Computed values

Crystal	Space group	System	Method	Remark	Result
elementary step SiH3Cl* → SiH3* + Cl* on tetragonal MoSi2(112) (Si termination) with (CH3)3CN pre-adsorbed at 2.4 per nm²	-	supercell area of 1.65 nm²	rev-vdW-DF2	not checked against measurements	reaction energy with each species adsorbed separately -0.82 eV
Al3Ni2	P-3m1, No. 164	vacancy-mediated migration of iron, on the Al sublattice, in a pair with one Al vacancy	r2SCAN	-	net Bader charge of the Fe atom in the transition state 0.53 e; μ(Fe) at the transition state 3.38 μB; relaxation volume ΔV_rel at the transition state -2.9 Å^3; nearest iron-nickel distance at the transition state 2.29 angstrom
clean NiSi(010) slab (Miller indices referred to the Pnma cell with b shortest)	-	surface Ni atom (bonded to 6 Si, and to Co of the adsorbate; 1.4 Å below the adsorbate-free surface's top heavy atom) beside intact adsorbed CoCp(CO)2, adsorbed at an areal density of 0.89/nm²	RPBE ΔSCF on r²SCAN+rVV10 geometries	its lab check passed, but had no case like this; the thin slab distorts; the surface is metastable, as it has a lower form; partly dissociated, with a bond stretched by over 18%	Ni 2p3/2 binding energy shift relative to the substrate peak -0.31 eV
AlN (aluminium nitride)	-	aluminum-on-nitrogen antisite, total magnetic moment 1 μB for q = -1 and 0 μB for q = -2	HISS	this method missed its lab check	transition level ε(−/2−) measured from the VBM 5.25 eV; transition level ε(−/2−) measured down from the CBM 1.37 eV
ZrHF3 + SiH4 → ZrH2F2 + SiH3F (gas-phase ligand exchange)	-	-	ωB97X-D3(BJ)	-	molar activation entropy from infinitely separated reactants along the singlet reaction path at 1 bar and 298 K -144.6 J/(mol K); zero-point energy of the singlet transition state relative to the separated reactants 10.1 kJ mol⁻¹
zinc-blende GaAs	F-43m	As on Ga's site next to B on Ga's site, charge +2, atom: As with 4 As at 2.47 to 2.55 Å, part of the defect	r2SCAN	-	ground-state q_Bader(As) 0.06 e
amorphous oxide with a metal composition of In:Ga:Zn = 1:4:1	-	O atom (bonded to 3 Ga; 3.02 Å from the defect) at an O vacancy holding one H (charge -1; as H on metal; the missing O was bonded to 3 Ga; nearest metals Ga at 1.5 Å, Ga at 2.1 Å, Ga at 2.4 Å, Ga at 3.7 Å and Ga at 3.8 Å)	r2SCAN	not checked against measurements; a learned potential made the glass; metals trap two of the electrons, and in HSE06 such forms are almost never as stable as charge +1; without the cell's charged background, about 0.2 eV higher per unit of positive charge; with the core hole its sign may differ	initial-state chemical shift of the O 1s binding energy from its mean in the defect-free film -0.20 eV; initial-state oxygen 1s core-electron binding energy minus that of the same atom without the defect 0.15 eV
the aqueous cleavage of the Si-Br bond of Si(SiH3)3-Br (a cluster model of silicon after a halogen's etch) by HF2⁻	-	4 further explicit waters, etchant at 1 mol/L, associative path	LC-ωPBE-D3(BJ)/SMD//B3LYP-D4	this method missed its lab check; rough, as its top isn't a saddle	Gibbs free energy of activation ΔG‡ at 25 °C for the greatest climb from the reactants or any previously reached minimum 24.3 kJ mol⁻¹; log10 of the per-bond transition state theory rate in s⁻¹ at 25 °C in 1 M etchant 8.5
H-Si(111) surface with each top Si atom singly terminated	-	etch step (*Si)3Si(OCH3) + HCl(g) → (*Si)2SiCl(OCH3) + *SiH (HCl breaking the Si-Si back bond), cell area 1.15 nm²	transition-state theory on RPBE//r²SCAN+rVV10	r2SCAN+rVV10 missed its lab check on barriers	base-10 logarithm of the reaction rate in s⁻¹ per unoccupied site, starting from the gaseous reactant at 1 Torr and 25 °C -30.0; base-10 logarithm of the reaction rate in s⁻¹ per unoccupied site, starting from the gaseous reactant at 1 Torr and 250 °C -15.9; base-10 logarithm of the reaction rate in s⁻¹ per unoccupied site, starting from the gaseous reactant at 1 Torr and 600 °C -8.2
gas-phase ion-pair formation e⁻ + Se(NH2)(NHtBu) → Se(NHtBu)⁺ + NH2⁻ + e⁻	-	-	B2GP-PLYP-D3(BJ)//ωB97X-D3(BJ)	not checked against measurements	reaction threshold energy from thermochemistry at 0 K 9.15 eV
RhSi	Pnma	Zn on Rh's site, rich limits set by the pure elements or spontaneous vacancies, ignoring other compounds	optB86b-vdW on r²SCAN geometries	not checked against measurements	defect formation energy of dissolved Zn, Rh-rich chemical potentials, bulk Zn reference 1.94 eV; defect formation energy of dissolved Zn, Si-rich chemical potentials, bulk Zn reference 0.37 eV
bare amorphous HfO2	-	C atom (in C2H5S; bonded to 3 H and C) of reacted EtSH (split into C2H5S (on Hf) and H (on O)), coverage 0.84 per nm²	PBEsol ΔSCF on r²SCAN+rVV10 geometries	its lab check passed, but had no case like this; one small patch, and a learned potential made the glass; other products may be lower	BE(C 1s) relative to E_vac of the surface prior to adsorption (single-line experimental calibration) 289.74 eV
ZnO (zinc monoxide)	-	oxygen vacancy neighboring sulfur at the oxygen position, charge +1, spin 1/2, about Cs symmetry, nucleus: Zn with 3 O at 1.91 to 1.94 Å, 3.51 Å from the atom with the most spin	DD-PBE0 on HSE06 geometries	this charge is never the stable one; the isotropic part lacks core polarization	isotropic hyperfine coupling constant of ⁶⁷Zn 13.8 MHz; ⁶⁷Zn dipolar hyperfine coupling T (A∥ = a_iso + 2T) 2.43 MHz
alpha-Al2O3	R-3c	W on Al's site, net spin 3 μB at charge 0 and 2 μB at charge -1	HISS + one-dimensional multiphonon theory with HSE06 coupling	a lower electronic state was found; a lower state was found; other routes probably dominate; such values missed their lab check badly, and real capture can be far faster	direct MPE electron capture cross section at room temperature (initial charge 0) 1.8e-17 cm²
formation of Ru(OH)F5 from RuOF4 and HF via gas-phase addition	-	-	transition-state theory with Eckart tunneling on ωB97M-V//ωB97X-D3(BJ)	not checked against measurements; spin-contaminated; needs a change of spin, so may be far slower; another path, which needs no crossing of spins, may set the rate; may be far slower at low pressure	log10 k (k in cm³ molecule⁻¹ s⁻¹, 100 °C, triplet path, high-pressure limit) -29.8; log10 k (k in cm³ molecule⁻¹ s⁻¹, 200 °C, triplet path, high-pressure limit) -26.0; log10 k (k in cm³ molecule⁻¹ s⁻¹, 300 °C, triplet path, high-pressure limit) -23.6; log10 k (k in cm³ molecule⁻¹ s⁻¹, 400 °C, triplet path, high-pressure limit) -21.8
reaction Ni(Me-amd)2(g) + 15 O3(g) → Ni(s) + 4 CO2(g) + 4 HCN(g) + 15 O2(g) + 7 H2O(g)	-	Me-amd: N,N'-dimethylacetamidinate	rev-vdW-DF2	this method missed its lab check, putting depositions too far uphill	reaction energy (electronic) -45.73 eV; ΔG at 200 °C with each gas at 1 bar -55.75 eV; ΔG at 300 °C with each gas at 1 bar -57.80 eV; ΔG at 400 °C with each gas at 1 bar -59.82 eV
HfZrO4 (hafnium zirconate)	Pc, No. 7	hydrogen interstitial neighboring tungsten at the hafnium position, M_tot = 2 μ_B at q = -1, M_tot = 1 μ_B at q = -2, metastable state at q = -1	HSE06 + one-dimensional multiphonon theory	such values missed their lab check badly, and real capture can be far faster	direct MPE electron capture cross section at room temperature (initial charge -1) 2.9e-16 cm²; direct MPE electron capture cross section at 150 K (initial charge -1) 1e-16 cm²; direct MPE electron capture cross section at 450 K (initial charge -1) 4.2e-16 cm²; electron trapping coefficient at room temperature via direct multiphonon emission, trap charge state -1 prior to capture 2.5e-09 cm³/s; Ea of the electron capture cross section around 300 K, defect initially in charge state -1 0.03 eV
4H-carborundum	-	vanadium at the silicon position neighboring arsenic at the silicon position, 4H polytype, charge +1, spin 1/2, on the hexagonal site of Si and the quasi-cubic site of Si, about Cs symmetry, nucleus: V with 4 C at 1.94 to 2.02 Å, part of the defect and with the most spin	HSE06	not checked against measurements	eQV_zz/h (⁵¹V) 7.23 MHz; ηQ 0.11
clean Mo(110) surface	-	O atom (bonded to C and Ti) of intact adsorbed Ti(OiPr)4, adsorbed at an areal density of 0.65/nm²	r²SCAN on r²SCAN+rVV10 geometries	the hole is probably overscreened in this small cell; a charge-transfer final state, so the main line may lie higher	atoms-in-molecules (AIM) charge on O with the core vacancy present and its charge counted -0.72 e; Bader electron gain ΔN of the adsorbate in response to core ionization (overestimates the transferred charge) 0.74
In diffusion along the coincident-site Rh(111)/Al2O3(0001) heterointerface (Al-terminated α-Al2O3)	-	near-coincidence 3:1 cell, rotated through 30°, Al2O3 layer under -2.2% and -2.2% in-plane strain	PBEsol	the same calculation in r2SCAN missed its lab check; an idealized interface; the cell's two interfaces act on each other across the thin layer	vacancy-mediated migration barrier of substitutional In on Rh sites along [-101], as an In–vacancy pair 1.90 eV; vacancy-mediated migration barrier of substitutional In on Rh sites along [1-21], as an In–vacancy pair 1.90 eV
SiHI2 adsorbed on the Si-terminated Mo3Si(110) surface pre-covered by 5.9 I nm⁻²	-	supercell area of 1.35 nm²	rev-vdW-DF2	the layer rearranges into a higher form than its reference, and a lower one may exist	total net Bader charge summed over the adsorbate atoms -0.27 e; work function shift upon adsorption 0.13 eV; wavenumber of the stiffest harmonic adsorbate mode 1445 cm⁻¹
monoclinic ZrO2	P21/c	Bi on Zr's site, charge 0, spin 1/2, about C1 symmetry, nucleus: Zr with 7 O at 2.05 to 2.28 Å, 3.95 Å from the atom with the most spin	DD-PBE0 on HSE06 geometries	this charge is never the stable one; the isotropic part is numerically unsure by about 3 MHz; the isotropic part lacks core polarization	⁹¹Zr isotropic hyperfine coupling constant -4.13 MHz
Zr interstitial in a-TaC	-	relaxed from the largest voids, site-averaged	r2SCAN	this method missed its lab check; a learned potential made the glass; an estimate, as the glass settled further at some sites; the glass settled further at some sites; single hops understate the barrier to diffusion	solution energy at the easiest hop's saddle against bulk Zr 0.82 eV
decomposition of surface-bound CF3 to surface-bound CF2 and fluorine adatom on Rh(100)	-	-	rev-vdW-DF2	-	dTS(C-F), breaking bond 1.95 angstrom; imaginary frequency of the transition state (magnitude, rigid slab) 259 cm⁻¹; net atomic Bader charges summed over the adsorbate in the transition state -0.52 e; ΔE_ZPE‡ for the forward reaction -0.04 eV